Computed values

Within HSE06, Zn at an interstitial site (Zn(i)) in cuprite (Cu2O) (remark: a lower state may be missing; the guest may have taken a host atom's site; spin-orbit coupling matters here, and is left out; this method missed its lab check) is found to have a trap level E_t − E_v (2+/+) of 0.78 eV and a trap depth E_c − E_t (2+/+) of 1.25 eV. An O atom (neighbours Zn at 1.93 Å (which has 4 O), Zn at 1.95 Å (5 O), In at 2.08 Å (5 O); 2.64 Å from the defect) at interstitial H (charge -1; as H on metal; nearest metals In at 1.8 Å, In at 1.9 Å, Zn at 3.1 Å, In at 3.3 Å and Ga at 3.3 Å) in amorphous In-Ga-Zn oxide (In:Ga:Zn = 4:1:1) was studied in HSE06 on r2SCAN geometries (remark: such values missed their lab check; a learned potential made the glass; usually not the lowest form at this charge), where its ¹⁷O quadrupole coupling constant (C_Q) equals 3.78 MHz and its electric-field-gradient (EFG) asymmetry η equals 0.88. Within HSE06 ΔSCF, an O atom (bonded to 3 Hf at 2.04 to 2.12 Å; 5.9 Å into the amorphous HfO2 from the interface) in a stack of HfO2/GaAs(001) stack (Ga-terminated substrate) (remark: atoms' shifts narrowly missed their lab check; one small model of the interface) is found to have an O 1s binding energy shift relative to the average inside the amorphous HfO2 of -0.37 eV. Within RPBE-D3//r2SCAN+rVV10, SiMe3(OH) adsorbed on bare anatase TiO2(101) (coverage 0.86 per nm², intact) (remark: not checked against measurements) is found to have an E_ads (negative for stable adsorption) of -1.20 eV. Within r2SCAN+rVV10, Ti_5 cluster on 1L-WS2 (unreacted with the surface) (remark: this method missed its lab check; rests on an intact structure that is metastable against reacting with the surface) is found to have an energy of the heaped or upright form less the flat-lying form of -0.05 eV. tetragonal In2Pt8As (#123) (crystal structure from r2SCAN) was studied in r2SCAN, where its (ρ₀λ)_a, constant mean free path equals 20.4 ×10⁻¹⁶ Ω m², its ρλ along the c axis at constant λ equals 23.5 ×10⁻¹⁶ Ω m² and its product of bulk resistivity and electron mean free path ρ_0λ (constant λ, conductivity averaged over directions) equals 21.3 ×10⁻¹⁶ Ω m². Within LAK on r2SCAN geometries, an O atom (neighbours Zn at 1.97 Å (which has 4 O), In at 2.12 Å (6 O), In at 2.20 Å (4 O), In at 2.39 Å (6 O); 3.05 Å from the defect) at an O vacancy (charge +1; the missing O was bonded to 2 In and 1 Zn; nearest metals In at 1.6 Å, Zn at 2.1 Å, In at 2.5 Å, In at 2.6 Å and Zn at 2.7 Å) in amorphous indium-zinc oxide (5:1 In:Zn) (remark: not checked against measurements; a learned potential made the glass; it may ionize in a larger cell; this form is never the stable one in HSE06) is found to have a ¹⁷O a_iso of -60.6 MHz, a ¹⁷O hyperfine coupling A_xx (smallest-magnitude principal value) of -47.8 MHz, an intermediate-magnitude ¹⁷O A-tensor principal component of -48.1 MHz and a largest-magnitude principal value of the ¹⁷O hyperfine tensor of -85.7 MHz. Within DD-PBE0 on HSE06 geometries, Li at an interstitial site (Li(i)) in monoclinic HfO2 (charge 0, spin 1/2, about C1 symmetry, nucleus: Hf with 7 O at 2.05 to 2.23 Å, 3.3 Å from the atom with the most spin) (remark: hardly checked against measurements for such a metal; this charge is never the stable one; the orbital term is left out, and may be large; the isotropic part lacks core polarization) is found to have an isotropic component of the ¹⁷⁷Hf hyperfine tensor of 17.1 MHz and a ¹⁷⁷Hf dipolar HFC A_dip (A∥ = A_iso + 2A_dip) of -0.87 MHz. Within r2SCAN+rVV10 on rev-vdW-DF2 geometries, one In atom on free-standing monolayer 1H-TaS2 with two S vacancies, one in each face and as close as they can be (remark: this method missed its lab check; noisy, as this method makes the sheet falsely magnetic) is found to have a binding energy at the most stable site, relative to the free atom (positive = bound) of 3.02 eV, a penetration transition-state energy vs. free atom of -0.79 eV, a ΔE at the most stable site, relative to an adatom on the defect-free sheet of 0.01 eV and an energy relative to an adatom on the pristine sheet at the transition state for passing through of 2.25 eV. Fe on Ga's site next to interstitial H in wurtzite GaN (P63mc) (charge 0, spin 2, about Cs symmetry, nucleus: Ga with 4 N at 1.94 to 1.96 Å, 2.93 Å from the atom with the most spin, mean of 2 alike) was studied in HSE06 (remark: the isotropic part lacks core polarization), where its gallium-69 hyperfine parameter along the principal axis of weakest coupling equals 6.25 MHz, its gallium-69 hyperfine parameter along the principal axis of second-strongest coupling equals 7.48 MHz and its largest-magnitude principal value of the ⁶⁹Ga hyperfine tensor equals 9.38 MHz. Within B2GP-PLYP-D3(BJ)//ωB97X-D3(BJ), the gas-phase ion-pair formation e⁻ + GeMe2(vinyl) → GeMe2⁺ + C2H3⁻ + e⁻ (remark: not checked against measurements) is found to have a thermodynamic threshold energy at 0 K of 9.71 eV. Si–C acid hydrolysis by H3O⁺(aq) in SiC or SiCO modeled as a Si(CH2SiH3)2(OH)-CH2SiH3 cluster (3 more waters included explicitly, 1 mol dm⁻³ etchant, proceeds dissociatively) was studied in r2SCAN-D4/SMD//B3LYP-D4 (remark: this method missed its lab check; probably too high, as the hydronium must stay beside the bond), where its Gibbs energy change ΔG for forming the prereaction complex from the separated reactants at 25 °C equals 21.0 kJ/mol, its ΔG‡ of the first step (H transfer) measured from the separated reactants at 25 °C equals 142.6 kJ/mol, its Gibbs free energy change from the isolated reactants to the first intermediate, in which the bond remains intact, at 25 °C equals 124.0 kJ/mol, its free-energy change at 25 °C from the separated reactants to the second intermediate (in which the bond is broken and the site left vacant) equals 104.0 kJ/mol, its Gibbs energy of the third intermediate relative to the separated reactants (with the bond broken and nothing in its place, 25 °C) equals 100.8 kJ/mol and its G_rel of the product complex (25 °C, reference: infinitely separated reactants) equals -58.6 kJ/mol. A surface Si atom (bonded to 3 O, and to O of the adsorbate; 1.6 Å below the adsorbate-free surface's top heavy atom) beside reacted Hf(OMe)4 (split into C3H9HfO3 (on O and Si) and CH3O (on Si)) on dehydrated a-SiO2 (strained, exposed Si sites, 1.4 free OH nm⁻²) (adsorbed at an areal density of 0.69/nm²) was studied in r2SCAN+rVV10 (remark: one small patch, and a learned potential made the glass; the surface is metastable, as it has a lower form; other products may be lower), where its shortest Si–O bond length equals 1.63 Å, its largest bonded Si–O distance equals 1.66 Å and its r(Si_surf–O_ads) equals 1.67 Å. Within PBEsol, polar orthorhombic (Pca21) ZrO2 with Ba on 3.12% of the cation sites and compensating vacancies on 1.56% of the O sites ((001) film at -1% biaxial strain, one quasi-random Zr31BaO63 cell, uniform polarization reversal with the polar and spacer layers swapping roles) (remark: not checked against measurements) is found to have an energy barrier for polarization reversal of 56.0 meV per formula unit, an energy difference between the reversed and initial states at fixed dopant positions of 31.1 meV per formula unit and a half of the polarisation reversal 2P_s along the c-axis of 52.4 μC/cm². Within r2SCAN+rVV10, wurtzite AlN co-doped with Ca (12.5% of cation sites) and Si (12.5% of cation sites) (σ = 0, Al36Ca6Si6N48 SQS (one configuration), homogeneous P reversal, wurtzite → h-BN-like → inverted wurtzite) is found to have a transition-state volume per cation of 20.65 Å3, a (c/a)_TS of 1.264 and a calculated band gap (at the transition state) of 2.77 eV. Within r2SCAN+rVV10//rev-vdW-DF2, *SiCl3OCH3 → *SiCl2OCH3 + *Cl on TaSi2(10-12) (Si-terminated) (remark: not checked against measurements) is found to have a reaction energy relative to isolated adsorbed species, without coadsorbate interactions of -1.42 eV.